Simulation summary

formula, case, functional, result
first reaction intermediate as H3O⁺ in aqueous solution hydrolyses the Si-N bond of Si(NHSiH3)(NH2)2-NH2 (a Si₃N₄ cluster model), "3 further explicit waters, etchant at 1 mol/L, associative path; at this point: adduct", ωB97M-V/SMD//B3LYP-D4, Si–N(leaving group) Wiberg bond index 0.82; partial charge on the leaving nitrogen from intrinsic atomic orbital analysis -1.04 e
first transition state in the aqueous cleavage of the Si-N bond of Si(NH2)3-NH2 (a cluster model of silicon nitride) by acid hydrolysis with H3O⁺, "no further explicit waters, etchant at 1 mol/L, associative path; at this point: Si-O forms and H transfer", ωB97M-V/SMD//B3LYP-D4, Si–N(leaving group) Wiberg bond index 0.59; IAO charge on the central Si atom 1.75 e; partial charge on the leaving nitrogen from intrinsic atomic orbital analysis -0.95 e; Si-O Wiberg bond order (forming bond) 0.38
TS2 for cleavage of the Si–N bond of SiF3–NHSiH3 (silicon nitride cluster model) by aqueous H3PO4, "no further explicit waters, etchant at 1 mol/L, associative path; at this point: H transfer", ωB97M-V/SMD//B3LYP-D4, Si–N(leaving group) Wiberg bond index 0.66; IAO charge on the central Si atom 2.00 e; partial charge on the leaving nitrogen from intrinsic atomic orbital analysis -1.12 e
the first intermediate in the aqueous cleavage of the Si-N bond of Si(NH2)2(OH)-NHSiH3 (a cluster model of silicon nitride) by HF2⁻, "no further explicit waters, etchant at 1 mol/L, associative path; at this point: adduct", ωB97M-V/SMD//B3LYP-D4, Si–N(leaving group) Wiberg bond index 0.72; IAO charge on the central Si atom 1.80 e; partial charge on the leaving nitrogen from intrinsic atomic orbital analysis -1.19 e; Wiberg bond index of the newly formed Si–F bond 0.46
"first transition structure for H3O⁺-assisted scission of the Si-N bond of SiF3-NHBH2, a molecular model of SiBN, by HF in water", "3 further explicit waters, etchant at 1 mol/L, its parts already together, associative path; at this point: Si-F forms and H transfer", ωB97M-V/SMD//B3LYP-D4, Si–N(leaving group) Wiberg bond index 0.75; IAO charge on the central Si atom 2.06 e; partial charge on the leaving nitrogen from intrinsic atomic orbital analysis -0.98 e; Si-F Wiberg bond order (forming bond) 0.17
second transition state in the aqueous cleavage of the Si-N bond of Si(OPO(OH)2)(OH)2-NHSiH3 (a cluster model of nitride in phosphoric acid) by two HF, "3 further explicit waters, etchant at 1 mol/L, its parts already together, associative path; at this point: H transfer", ωB97M-V/SMD//B3LYP-D4, Si–N(leaving group) Wiberg bond index 0.63; IAO charge on the central Si atom 1.88 e; partial charge on the leaving nitrogen from intrinsic atomic orbital analysis -1.09 e
the intermediate in the aqueous cleavage of the Si-N bond of Si(OH)3-NHSi(OH)3 (a cluster model of silicon nitride) by HF with H3PO4, "3 further explicit waters, etchant at 1 mol/L, its parts already together, associative path; at this point: adduct", ωB97M-V/SMD//B3LYP-D4, Si–N(leaving group) Wiberg bond index 0.38; IAO charge on the central Si atom 1.90 e; partial charge on the leaving nitrogen from intrinsic atomic orbital analysis -0.97 e; Wiberg bond index of the newly formed Si–F bond 0.47
second intermediate of the Si(NH2)(OH)2–N(SiH3)2 cluster (modelling silicon nitride) during aqueous cleavage of its Si–N bond by H3PO4 with H3O⁺, "3 further explicit waters, etchant at 1 mol/L, its parts already together, associative path; at this point: adduct", ωB97M-V/SMD//B3LYP-D4, Si–N(leaving group) Wiberg bond index 0.44; IAO charge on the central Si atom 1.85 e; partial charge on the leaving nitrogen from intrinsic atomic orbital analysis -1.10 e
second intermediate in the aqueous cleavage of the Si-N bond of Si(SiH3)2(NH2)-NHSiH3 (a cluster model of silicon-rich nitride) by F⁻, "3 further explicit waters, etchant at 1 mol/L, associative path; at this point: adduct", ωB97M-V/SMD//B3LYP-D4, Si–N(leaving group) Wiberg bond index 0.39; IAO charge on the central Si atom 1.03 e; partial charge on the leaving nitrogen from intrinsic atomic orbital analysis -0.98 e; Wiberg bond index of the newly formed Si–F bond 0.43
first transition state in the aqueous cleavage of the Si-N bond of Si(CH2SiH3)(OH)2-NHSiH3 (a cluster model of SiCN) by HF with H3PO4, "3 further explicit waters, etchant at 1 mol/L, its parts already together, associative path; at this point: Si-F forms and H transfer", ωB97M-V/SMD//B3LYP-D4, Si–N(leaving group) Wiberg bond index 0.48; IAO charge on the central Si atom 1.77 e; partial charge on the leaving nitrogen from intrinsic atomic orbital analysis -0.94 e; Si-F Wiberg bond order (forming bond) 0.17
first intermediate in the aqueous cleavage of the Si-N bond of SiCl(OH)2-NHSiH3 (a cluster model of nitride with leftover Cl) by HO2⁻ (keeping its O-O bond), "3 further explicit waters, etchant at 1 mol/L, associative path; at this point: adduct", ωB97M-V/SMD//B3LYP-D4, Si–N(leaving group) Wiberg bond index 0.79; IAO charge on the central Si atom 1.76 e; partial charge on the leaving nitrogen from intrinsic atomic orbital analysis -1.18 e
the first intermediate in the aqueous cleavage of the Si-N bond of SiF3-N(SiH3)2 (a cluster model of silicon nitride) by HF2⁻, "6 further explicit waters, etchant at 1 mol/L, associative path; at this point: adduct", ωB97M-V/SMD//B3LYP-D4, Si–N(leaving group) Wiberg bond index 0.74; IAO charge on the central Si atom 1.99 e; partial charge on the leaving nitrogen from intrinsic atomic orbital analysis -1.34 e
first intermediate in the aqueous cleavage of the Si-N bond of Si(OH)F2-NHSiH3 (a cluster model of silicon nitride) by F⁻ with NH4⁺, "3 further explicit waters, etchant at 1 mol/L, its parts already together, associative path; at this point: adduct", ωB97M-V/SMD//B3LYP-D4, Si–N(leaving group) Wiberg bond index 0.73; IAO charge on the central Si atom 1.95 e; partial charge on the leaving nitrogen from intrinsic atomic orbital analysis -1.19 e
first saddle point along the reaction coordinate for Si–N cleavage by HF2⁻ in water (SiCN modeled as a SiF3-N(CH3)2 cluster), "3 further explicit waters, etchant at 1 mol/L, associative path; at this point: Si-F forms and H transfer", ωB97M-V/SMD//B3LYP-D4, Si–N(leaving group) Wiberg bond index 0.83; IAO charge on the central Si atom 2.01 e; partial charge on the leaving nitrogen from intrinsic atomic orbital analysis -0.72 e; Si-F Wiberg bond order (forming bond) 0.17
the first intermediate in the aqueous cleavage of the Si-N bond of Si(NHSiH3)(NH2)2-NH2 (a cluster model of silicon nitride) by H2F3⁻, "3 further explicit waters, etchant at 1 mol/L, associative path; at this point: adduct", ωB97M-V/SMD//B3LYP-D4, Si–N(leaving group) Wiberg bond index 0.72; IAO charge on the central Si atom 1.76 e; partial charge on the leaving nitrogen from intrinsic atomic orbital analysis -1.00 e; Wiberg bond index of the newly formed Si–F bond 0.46
fifth transition state in the aqueous cleavage of the Si-N bond of Si(NH2)2(OH)-N(SiH3)2 (a cluster model of silicon nitride) by HF with HCl, "3 further explicit waters, etchant at 1 mol/L, its parts already together, associative path; at this point: H transfer", ωB97M-V/SMD//B3LYP-D4, Si–N(leaving group) Wiberg bond index 0.53; IAO charge on the central Si atom 1.79 e; partial charge on the leaving nitrogen from intrinsic atomic orbital analysis -1.24 e
third transition structure along the aqueous pathway for NH3-facilitated Si–N scission by water in silicon nitride modeled as a Si(NH2)(OH)2-N(SiH3)2 cluster, "3 further explicit waters, etchant at 1 mol/L, associative path; at this point: H transfer", ωB97M-V/SMD//B3LYP-D4, Si–N(leaving group) Wiberg bond index 0.47; IAO charge on the central Si atom 1.81 e; partial charge on the leaving nitrogen from intrinsic atomic orbital analysis -1.18 e
TS4 for the aqueous cleavage of the Si-N bond in the SiF3-N(SiH3)2 cluster model of silicon nitride by HF2⁻, "6 further explicit waters, etchant at 1 mol/L, associative path; at this point: Si-N breaks", ωB97M-V/SMD//B3LYP-D4, Si–N(leaving group) Wiberg bond index 0.03; IAO charge on the central Si atom 2.08 e; partial charge on the leaving nitrogen from intrinsic atomic orbital analysis -1.18 e
third intermediate in the aqueous cleavage of the Si-N bond of SiF3-NHSi(OH)3 (a cluster model of silicon nitride) by F⁻, "3 further explicit waters, etchant at 1 mol/L, associative path; at this point: adduct", ωB97M-V/SMD//B3LYP-D4, Si–N(leaving group) Wiberg bond index 0.41; IAO charge on the central Si atom 1.96 e; partial charge on the leaving nitrogen from intrinsic atomic orbital analysis -0.97 e; Wiberg bond index of the newly formed Si–O bond 0.54
the first transition state in the aqueous cleavage of the Si-N bond of Si(NH2)2(OH)-NHSiH3 (a cluster model of silicon nitride) by F⁻, "6 further explicit waters, etchant at 1 mol/L, associative path; at this point: Si-F forms", ωB97M-V/SMD//B3LYP-D4, Si–N(leaving group) Wiberg bond index 0.75; IAO charge on the central Si atom 1.77 e; partial charge on the leaving nitrogen from intrinsic atomic orbital analysis -1.18 e; Si-F Wiberg bond order (forming bond) 0.22
INT2 for aqueous NH3-assisted Si–N hydrolysis of the Si3N4 model cluster Si(NHSiH3)2(NH2)-NH2, "3 further explicit waters, etchant at 1 mol/L, associative path; at this point: adduct", ωB97M-V/SMD//B3LYP-D4, Si–N(leaving group) Wiberg bond index 0.34; IAO charge on the central Si atom 1.72 e; partial charge on the leaving nitrogen from intrinsic atomic orbital analysis -0.77 e; Wiberg bond index of the newly formed Si–O bond 0.69
fourth intermediate in the aqueous cleavage of the Si-N bond of Si(CH3)(NH2)2-NHSiH3 (a cluster model of SiCN) by two HF, "3 further explicit waters, etchant at 1 mol/L, its parts already together, associative path; at this point: adduct", ωB97M-V/SMD//B3LYP-D4, Si–N(leaving group) Wiberg bond index 0.44; IAO charge on the central Si atom 1.75 e; partial charge on the leaving nitrogen from intrinsic atomic orbital analysis -0.96 e
the third intermediate in the aqueous cleavage of the Si-N bond of Si(OSiH3)(NH2)2-NHSiH3 (a cluster model of silicon oxynitride) by H2F3⁻, "3 further explicit waters, etchant at 1 mol/L, associative path; at this point: adduct", ωB97M-V/SMD//B3LYP-D4, Si–N(leaving group) Wiberg bond index 0.65; IAO charge on the central Si atom 1.82 e; partial charge on the leaving nitrogen from intrinsic atomic orbital analysis -1.18 e
the third transition state in the aqueous cleavage of the Si-N bond of Si(NH2)(OH)2-NHSiH3 (a cluster model of silicon nitride) by HF2⁻ with NH4⁺, "3 further explicit waters, etchant at 1 mol/L, its parts already together, associative path; at this point: H transfer", ωB97M-V/SMD//B3LYP-D4, Si–N(leaving group) Wiberg bond index 0.44; IAO charge on the central Si atom 1.86 e; partial charge on the leaving nitrogen from intrinsic atomic orbital analysis -0.94 e